DFT results

Within optB88-vdW, Sb<sub>Fe</sub> in Li<sub>2</sub>FeSiO<sub>4</sub> (lithium iron orthosilicate) (Pmn2<sub>1</sub>) (substitution level 1/4) is found to have a net spin moment of the cell of 11 μB and a largest spin moment on one atom of 3.296 μB.
Within r2SCAN meta-GGA, Nb<sub>V</sub> in UV<sub>2</sub>O<sub>6</sub> (P-31m) (16.7% Nb-doped) is found to have a net spin moment of the cell of 12 μB and a largest spin moment on one atom of 1.254 μB.
In<sub>Hg</sub> in MnHgTe<sub>2</sub> (R-3m) (substitution level 1/7) was studied in HSE06 hybrid DFT, where its net spin moment of the cell equals 23.75 μB and its largest spin moment on one atom equals 4.087 μB.
Within DFT (PBEsol), neutral V<sub>Sn</sub> (site 2 of 2) in MgSnO<sub>2</sub> (Fmm2) (36-atom host supercell) is found to have a net spin moment of the cell of 2 μB and a largest spin moment on one atom of 0.117 μB.
Ge<sub>In</sub> (site 1 of 3) in tetragonal diindium trisulfide (substitution level 1/16) was studied in DFT (PBEsol) (remark: doubtful), where its net spin moment of the cell equals 0.099 μB and its largest spin moment on one atom equals 0.020 μB.
Within DFT-LDA, neutral V<sub>Sc</sub> in Mg<sub>2</sub>ScTaO<sub>6</sub> (R3) (40-atom host supercell) is found to have a net spin moment of the cell of 2.999 μB and a largest spin moment on one atom of 0.557 μB.
A neutral N vacancy (next to 3 Al and 2 Sc) in ScAl2N3 (P-6m2) (48-atom cell) was studied in DFT-LDA (remark: doubtful), where its net spin moment of the cell equals 0.060 μB and its largest spin moment on one atom equals 0.003 μB.
Within r2SCAN meta-GGA, Cr<sub>Si</sub> in eulytine (bismuth orthosilicate) (substitution level 1/6) is found to have a net spin moment of the cell of 1.998 μB and a largest spin moment on one atom of 1.804 μB.
Within DFT (PBEsol), Hg substituting for In in hexagonal InGaO3 (P63/mmc) (1 in 8) is found to have a net spin moment of the cell of 1 μB and a largest spin moment on one atom of 0.204 μB.
Neutral In<sub>Se</sub> (site 5 of 6) in ordered In<sub>0.625</sub>Ga<sub>0.375</sub>Te<sub>0.25</sub>Se<sub>0.75</sub> (P3m1) (48-atom host supercell) was studied in DFT-LDA (remark: doubtful: the moment doesn't fit the electron count, so bands are partly filled on this k-mesh), where its net spin moment of the cell equals 0.750 μB and its largest spin moment on one atom equals 0.199 μB.
Within r2SCAN meta-GGA, neutral V<sub>Na</sub> (site 1 of 2) in Na<sub>2</sub>CdMnCl<sub>6</sub> (R3) (30-atom host supercell) is found to have a net spin moment of the cell of 14 μB and a largest spin moment on one atom of 4.500 μB.
A substitutional vanadium impurity at the Si site in pyrite-type SiN<sub>2</sub> (substitution level 1/16) was studied in r2SCAN+rVV10, where its net spin moment of the cell equals 1 μB and its largest spin moment on one atom equals 1.051 μB.